r2SCAN+rVV10 gives Na3Sc3UTe8 (R-3m) a mean Bader basin volume (Na) of 10.0 Å³, a mean Bader basin volume (Sc) of 11.9 Å³, a mean Bader basin volume (U) of 22.5 Å³ and a mean Bader basin volume (Te) of 46.2 Å³.
r2SCAN+rVV10 predicts that Cs2USb2S6 (C2/m) has a mean Bader basin volume (Cs) of 39.0 Å³, a mean Bader basin volume (U) of 17.9 Å³, a mean Bader basin volume (Sb) of 32.5 Å³ and a mean Bader basin volume (S) of 34.3 Å³.
r2SCAN+U gives CuMg$_{14}$NiO$_{16}$ (Pmmm) a mean Bader basin volume (Cu) of 8.7 Å³, a mean Bader basin volume (Mg) of 4.5 Å³, a mean Bader basin volume (Ni) of 8.5 Å³ and a mean Bader basin volume (O) of 13.6 Å³.
r2SCAN+U gives LiFe$_4$CrO$_8$ (C2/m) a mean Bader basin volume (Li) of 2.8 Å³, a mean Bader basin volume (Fe) of 8.4 Å³, a mean Bader basin volume (Cr) of 7.5 Å³ and a mean Bader basin volume (O) of 12.4 Å³.
DFT-r2SCAN gives Ca$_2$RhIrO$_6$ (C2/m) a mean Bader basin volume (Ca) of 10.7 Å³, a mean Bader basin volume (Rh) of 11.3 Å³, a mean Bader basin volume (Ir) of 12.0 Å³ and a mean Bader basin volume (O) of 11.2 Å³.
r2SCAN+U gives NaFeZr$_2$F$_{11}$ (C2/m) a mean Bader basin volume (Na) of 8.4 Å³, a mean Bader basin volume (Fe) of 9.8 Å³, a mean Bader basin volume (Zr) of 9.5 Å³ and a mean Bader basin volume (F) of 15.9 Å³.
r2SCAN+U predicts that Cs7Cu6F19 (P21/c) has a mean Bader basin volume (Cs) of 33.2 Å³, a mean Bader basin volume (Cu) of 9.1 Å³ and a mean Bader basin volume (F) of 14.5 Å³.
r2SCAN+rVV10 gives Hg$_6$TiAs$_4$Cl$_7$ (Pa$\bar{3}$) a mean Bader basin volume (Hg) of 25.7 Å³, a mean Bader basin volume (Ti) of 9.5 Å³, a mean Bader basin volume (As) of 21.4 Å³ and a mean Bader basin volume (Cl) of 27.7 Å³.
DFT-r2SCAN gives CaZn4 (I4/mmm) a mean Bader basin volume (Ca) of 14.5 Å³ and a mean Bader basin volume (Zn) of 19.5 Å³.
r2SCAN+rVV10 gives BaLaSb$_2$S$_6$ (P2$_1$/c) a mean Bader basin volume (Ba) of 26.1 Å³, a mean Bader basin volume (La) of 20.2 Å³, a mean Bader basin volume (Sb) of 22.9 Å³ and a mean Bader basin volume (S) of 27.3 Å³.
DFT-r2SCAN gives Sc$_6$Cu$_5$Si (Cmmm) a mean Bader basin volume (Sc) of 11.5 Å³, a mean Bader basin volume (Cu) of 21.9 Å³ and a mean Bader basin volume (Si) of 26.5 Å³.
DFT-r2SCAN predicts that Co$_3$ZnAl$_4$ (P4/mmm) has a mean Bader basin volume (Co) of 18.7 Å³, a mean Bader basin volume (Zn) of 17.3 Å³ and a mean Bader basin volume (Al) of 6.1 Å³.
DFT-r2SCAN predicts that YPd5In2 (I4/mmm) has a mean Bader basin volume (Y) of 13.7 Å³, a mean Bader basin volume (Pd) of 18.8 Å³ and a mean Bader basin volume (In) of 15.6 Å³.
DFT-r2SCAN predicts that ZnAl2Se4 (P-42m) has a mean Bader basin volume (Zn) of 14.6 Å³, a mean Bader basin volume (Al) of 6.4 Å³ and a mean Bader basin volume (Se) of 35.1 Å³.
r2SCAN+rVV10 gives Ba$_4$SnAs$_4$ (P4$_2$/nmc) a mean Bader basin volume (Ba) of 30.3 Å³, a mean Bader basin volume (Sn) of 21.4 Å³ and a mean Bader basin volume (As) of 43.1 Å³.
r2SCAN+rVV10 predicts that YPaS$_4$ (C2/m) has a mean Bader basin volume (Y) of 14.7 Å³, a mean Bader basin volume (Pa) of 18.8 Å³ and a mean Bader basin volume (S) of 32.0 Å³.
DFT-r2SCAN gives LaYbOs$_2$Si$_2$ (P4mm) a mean Bader basin volume (La) of 24.7 Å³, a mean Bader basin volume (Yb) of 18.6 Å³, a mean Bader basin volume (Os) of 21.3 Å³ and a mean Bader basin volume (Si) of 18.5 Å³.
DFT-r2SCAN predicts that YCoSi$_2$ (P2$_1$/m) has a mean Bader basin volume (Y) of 14.9 Å³, a mean Bader basin volume (Co) of 14.5 Å³ and a mean Bader basin volume (Si) of 17.6 Å³.
DFT-r2SCAN gives Zr$_4$ZnGa (I422) a mean Bader basin volume (Zr) of 19.6 Å³, a mean Bader basin volume (Zn) of 19.9 Å³ and a mean Bader basin volume (Ga) of 21.8 Å³.
r2SCAN+rVV10 predicts that HgZn$_2$In$_2$I$_6$ (P$\bar{1}$) has a mean Bader basin volume (Hg) of 38.1 Å³, a mean Bader basin volume (Zn) of 15.0 Å³, a mean Bader basin volume (In) of 30.8 Å³ and a mean Bader basin volume (I) of 45.9 Å³.
r2SCAN+rVV10 predicts that Rb$_2$SrCl$_6$ (C2/m) has a mean Bader basin volume (Rb) of 28.1 Å³, a mean Bader basin volume (Sr) of 19.6 Å³ and a mean Bader basin volume (Cl) of 33.9 Å³.
DFT-r2SCAN predicts that Mg$_2$Pd$_3$Ag$_3$ (Pmmm) has a mean Bader basin volume (Mg) of 5.7 Å³, a mean Bader basin volume (Pd) of 20.3 Å³ and a mean Bader basin volume (Ag) of 18.8 Å³.
DFT-r2SCAN predicts that Pt$_2$InSe$_3$ (P$\bar{3}$m1) has a mean Bader basin volume (Pt) of 20.0 Å³, a mean Bader basin volume (In) of 21.2 Å³ and a mean Bader basin volume (Se) of 22.9 Å³.
DFT-r2SCAN gives LiAcNbN$_3$ (C2/c) a mean Bader basin volume (Li) of 3.2 Å³, a mean Bader basin volume (Ac) of 21.9 Å³, a mean Bader basin volume (Nb) of 10.7 Å³ and a mean Bader basin volume (N) of 16.0 Å³.
r2SCAN+U predicts that VP$_2$O$_7$ (C2/c) has a mean Bader basin volume (V) of 7.6 Å³, a mean Bader basin volume (P) of 2.8 Å³ and a mean Bader basin volume (O) of 15.4 Å³.
DFT-r2SCAN gives Ca$_3$MoN$_4$ (Pnma) a mean Bader basin volume (Ca) of 12.2 Å³, a mean Bader basin volume (Mo) of 11.7 Å³ and a mean Bader basin volume (N) of 16.6 Å³.
DFT-r2SCAN gives CaCrAl$_{11}$ (C2/m) a mean Bader basin volume (Ca) of 13.9 Å³, a mean Bader basin volume (Cr) of 17.5 Å³ and a mean Bader basin volume (Al) of 17.3 Å³.
r2SCAN+rVV10 predicts that Tl$_5$AgI$_6$ (C2/m) has a mean Bader basin volume (Tl) of 33.5 Å³, a mean Bader basin volume (Ag) of 22.3 Å³ and a mean Bader basin volume (I) of 46.4 Å³.
DFT-r2SCAN gives FrOH·H$_2$O (Cmc2$_1$) a mean Bader basin volume (Fr) of 39.8 Å³, a mean Bader basin volume (O) of 18.7 Å³ and a mean Bader basin volume (H) of 2.0 Å³.
r2SCAN+rVV10 predicts that C3H6N8Na2O4 (P-1) has a mean Bader basin volume (Na) of 8.6 Å³, a mean Bader basin volume (C) of 6.9 Å³, a mean Bader basin volume (O) of 18.7 Å³, a mean Bader basin volume (N) of 13.6 Å³ and a mean Bader basin volume (H) of 1.9 Å³.
r2SCAN+U+rVV10 gives Rb$_2$NaCrCl$_6$ (Fm$\bar{3}$m) a mean Bader basin volume (Rb) of 27.7 Å³, a mean Bader basin volume (Na) of 8.4 Å³, a mean Bader basin volume (Cr) of 9.0 Å³ and a mean Bader basin volume (Cl) of 30.2 Å³.
DFT-r2SCAN predicts that Al$_3$BC$_3$ (P6$_3$/mmc) has a mean Bader basin volume (Al) of 4.3 Å³, a mean Bader basin volume (B) of 3.9 Å³ and a mean Bader basin volume (C) of 20.9 Å³.